[r2SCAN shifted to the HSE06 gap] K₂BO₃H (space group Pnma): n(0) = 1.52, high-frequency dielectric constant = 2.32, index of refraction at 589 nm = 1.53, birefringence in the long-wavelength limit = 0.055, birefringence (λ = 589 nm) = 0.058, Abbe number Vd = 66